{"compound": "La₂O₃(0001) [P3̄m1]/CaZn₂P₂(0001) [P3̄m1] interface", "method": "r2SCAN+rVV10 with HSE06 band edges", "VBO (La₂O₃ relative to CaZn₂P₂) [eV]": -3.07, "CBO (La₂O₃ relative to CaZn₂P₂) [eV]": 0.712}
{"compound": "Fm-3m Rb2O(110) on Pnma Sb2Se3(100), fit 2", "method": "r2SCAN+rVV10 with HSE06 band edges", "VBO (Rb₂O relative to Sb₂Se₃) [eV]": 0.581, "CBO (Rb₂O relative to Sb₂Se₃) [eV]": 1.99}
{"compound": "ScAlN₂(010) [Pmc2₁] [wurtzite (10-10)]/InGaP₂(100) [P4̄m2] [zincblende (110)] interface, coincidence cell 2", "method": "r2SCAN+rVV10 with HSE06 band edges", "VBO (ScAlN₂ relative to InGaP₂) [eV]": -1.87, "CBO (ScAlN₂ relative to InGaP₂) [eV]": 0.556}
{"compound": "I41/amd In2S3(001) on F-43m AlAs(100)", "method": "r2SCAN+rVV10 with HSE06 band edges", "VBO (In₂S₃ relative to AlAs) [eV]": -0.203, "CBO (In₂S₃ relative to AlAs) [eV]": -0.251}
{"compound": "Cmcm InPO4(011) on I-42m Ag2ZnSnS4(001)", "method": "r2SCAN+rVV10 with HSE06 band edges", "VBO (InPO₄ relative to Ag₂ZnSnS₄) [eV]": -3.04, "CBO (InPO₄ relative to Ag₂ZnSnS₄) [eV]": 0.161}
{"compound": "ZnSe(110) [F4̄3m]/InN(112̄0) [P6₃mc] interface", "method": "r2SCAN+rVV10 with HSE06 band edges", "VBO (ZnSe relative to InN) [eV]": 0.445, "CBO (ZnSe relative to InN) [eV]": 2.10}
{"compound": "CuAlO₂(011̄2) [R3̄m]/InGaO₃(112̄0) [P6₃/mmc] interface", "method": "r2SCAN+rVV10 with HSE06 band edges", "VBO (CuAlO₂ relative to InGaO₃) [eV]": 2.19, "CBO (CuAlO₂ relative to InGaO₃) [eV]": 2.39}
{"compound": "Ba₂SnO₄(001) [I4/mmm]/MgF₂(100) [P4₂/mnm] interface", "method": "r2SCAN+rVV10 with HSE06 band edges", "VBO (Ba₂SnO₄ relative to MgF₂) [eV]": 6.65, "CBO (Ba₂SnO₄ relative to MgF₂) [eV]": 1.44}
{"compound": "Na₂S(111) [Fm3̄m]/Sr₃GaN₃(0001) [P6₃/m] interface", "method": "r2SCAN+rVV10 with HSE06 band edges", "VBO (Na₂S relative to Sr₃GaN₃) [eV]": -1.14, "CBO (Na₂S relative to Sr₃GaN₃) [eV]": 1.03}
{"compound": "BaTe₂(101) [I4/mcm]/LiAlGe(110) [F4̄3m] interface", "method": "r2SCAN+rVV10 with HSE06 band edges", "VBO (BaTe₂ relative to LiAlGe) [eV]": -0.124, "CBO (BaTe₂ relative to LiAlGe) [eV]": 0.630}
{"compound": "Ba₂NF(101̄4) [R3̄m]/MgGeP₂(001) [I4̄2d] interface", "method": "r2SCAN+rVV10 with HSE06 band edges", "VBO (Ba₂NF relative to MgGeP₂) [eV]": -0.131, "CBO (Ba₂NF relative to MgGeP₂) [eV]": -0.378}
{"compound": "BaZrO₃(100) [Pm3̄m]/LaN(100) [Fm3̄m] interface", "method": "r2SCAN+rVV10 with HSE06 band edges", "VBO (BaZrO₃ relative to LaN) [eV]": -1.76, "CBO (BaZrO₃ relative to LaN) [eV]": 2.28}
{"compound": "BaO₂H₂(001) [P2₁/c]/CuInS₂(101) [I4̄2d] interface", "method": "r2SCAN+rVV10 with HSE06 band edges", "VBO (BaO₂H₂ relative to CuInS₂) [eV]": -1.70, "CBO (BaO₂H₂ relative to CuInS₂) [eV]": 3.59}
{"compound": "ZnS(110) [F4̄3m]/Bi₂Te₂S(0001) [R3̄m] interface", "method": "r2SCAN+rVV10 with HSE06 band edges", "VBO (ZnS relative to Bi₂Te₂S) [eV]": -1.26, "CBO (ZnS relative to Bi₂Te₂S) [eV]": 1.91}
{"compound": "RbNdS₂(101̄4) [R3̄m]/BaSnO₃(110) [Pm3̄m] interface", "method": "r2SCAN+rVV10 with HSE06 band edges", "remark": "4f levels left out", "VBO (RbNdS₂ relative to BaSnO₃) [eV]": 2.16, "CBO (RbNdS₂ relative to BaSnO₃) [eV]": 2.65}
{"compound": "NaRhO₂(0001) [R3̄m]/AlInP₂(112) [P4̄m2] [zincblende (110)] interface", "method": "r2SCAN+rVV10 with HSE06 band edges", "VBO (NaRhO₂ relative to AlInP₂) [eV]": 0.474, "CBO (NaRhO₂ relative to AlInP₂) [eV]": 1.53}
{"compound": "ZnAl₂Te₄(100) [I4̄]/BaSnO₃(100) [Pm3̄m] interface", "method": "r2SCAN+rVV10 with HSE06 band edges", "VBO (ZnAl₂Te₄ relative to BaSnO₃) [eV]": 0.131, "CBO (ZnAl₂Te₄ relative to BaSnO₃) [eV]": -0.257}
{"compound": "ZnO(112̄0) [P6₃mc]/HfS₃(001) [P2₁/m] interface", "method": "r2SCAN+rVV10 with HSE06 band edges", "VBO (ZnO relative to HfS₃) [eV]": 0.241, "CBO (ZnO relative to HfS₃) [eV]": 0.825}
{"compound": "BiVO₄(010) [Pbcn]/BAs(110) [F4̄3m] interface", "method": "r2SCAN+rVV10 with HSE06 band edges", "VBO (BiVO₄ relative to BAs) [eV]": -3.13, "CBO (BiVO₄ relative to BAs) [eV]": -1.34}
{"compound": "Ba₂OTe(001) [P4/nmm]/AlP(110) [F4̄3m] interface", "method": "r2SCAN+rVV10 with HSE06 band edges", "VBO (Ba₂OTe relative to AlP) [eV]": 0.802, "CBO (Ba₂OTe relative to AlP) [eV]": 0.953}
{"compound": "Pnma LaYO3(001) on P-62m SrAs(10-10)", "method": "r2SCAN+rVV10 with HSE06 band edges", "VBO (LaYO₃ relative to SrAs) [eV]": -2.48, "CBO (LaYO₃ relative to SrAs) [eV]": 3.30}
{"compound": "TiO₂(112) [I4₁/amd]/MgAs₄(100) [P4₁2₁2] interface", "method": "r2SCAN+rVV10 with HSE06 band edges", "VBO (TiO₂ relative to MgAs₄) [eV]": -3.16, "CBO (TiO₂ relative to MgAs₄) [eV]": -0.967}
{"compound": "LiF(100) [Fm3̄m]/CdS(101̄0) [P6₃mc] interface", "method": "r2SCAN+rVV10 with HSE06 band edges", "VBO (LiF relative to CdS) [eV]": -3.65, "CBO (LiF relative to CdS) [eV]": 6.00}
{"compound": "HfO₂(100) [P4₂/nmc]/Ca₂Nb₂O₇(110) [Fd3̄m] interface, coincidence cell 2", "method": "r2SCAN+rVV10 with HSE06 band edges", "VBO (HfO₂ relative to Ca₂Nb₂O₇) [eV]": -1.72, "CBO (HfO₂ relative to Ca₂Nb₂O₇) [eV]": 1.66}
{"compound": "Pm-3m CsAu(110) on I23 Bi12GeO20(110)", "method": "r2SCAN+rVV10 with HSE06 band edges", "VBO (CsAu relative to Bi₁₂GeO₂₀) [eV]": 1.38, "CBO (CsAu relative to Bi₁₂GeO₂₀) [eV]": -0.922}
{"compound": "Ca₃WO₆(101̄) [P2₁/c]/Ag₂SO₄(011) [Fddd] interface", "method": "r2SCAN+rVV10 with HSE06 band edges", "VBO (Ca₃WO₆ relative to Ag₂SO₄) [eV]": 0.330, "CBO (Ca₃WO₆ relative to Ag₂SO₄) [eV]": 1.79}
{"compound": "R-3m Cs2O(10-14) on F-43m SiGe(110), fit 2", "method": "r2SCAN+rVV10 with HSE06 band edges", "VBO (Cs₂O relative to SiGe) [eV]": -0.392, "CBO (Cs₂O relative to SiGe) [eV]": 0.867}
{"compound": "F-43m ZnSe(110) on R-3m Ca2PI(10-11)", "method": "r2SCAN+rVV10 with HSE06 band edges", "VBO (ZnSe relative to Ca₂PI) [eV]": -1.64, "CBO (ZnSe relative to Ca₂PI) [eV]": -1.62}
{"compound": "AlP(111)B [F4̄3m]/Cu₂MgSiSe₄(010) [Pmn2₁] interface, coincidence cell 2", "method": "r2SCAN+rVV10 with HSE06 band edges", "VBO (AlP relative to Cu₂MgSiSe₄) [eV]": -0.00667, "CBO (AlP relative to Cu₂MgSiSe₄) [eV]": 0.142}
{"compound": "RbIO₃(112̄0) [R3m]/CuGaS₂(110) [I4̄2d] interface", "method": "r2SCAN+rVV10 with HSE06 band edges", "VBO (RbIO₃ relative to CuGaS₂) [eV]": -2.14, "CBO (RbIO₃ relative to CuGaS₂) [eV]": -0.736}
{"compound": "ThCu₂P₂(0001) [P3̄m1]/InP(111)B [F4̄3m] interface", "method": "r2SCAN+rVV10 with HSE06 band edges", "VBO (ThCu₂P₂ relative to InP) [eV]": 0.464, "CBO (ThCu₂P₂ relative to InP) [eV]": -0.568}
{"compound": "AgYTe₂(100) [P4̄2₁m]/MoSe₂(0001) [P6₃/mmc] interface", "method": "r2SCAN+rVV10 with HSE06 band edges", "VBO (AgYTe₂ relative to MoSe₂) [eV]": -0.544, "CBO (AgYTe₂ relative to MoSe₂) [eV]": -0.508}